Computed values

crystal, symmetry, system, method, remark, surface formation energy [J/m2]
Ba2 N3 P1, P-1, "(001) surface plane, 12.5-Å-thick slab", MACE-MPA-0+D3(BJ) (machine-learned potential), -, 1.0
As1 Ru1 Se1, P21/c, "(001) surface plane, 5.7-Å-thick slab", HISS, doubtful: it includes the strain energy of another functional's geometry, 1.0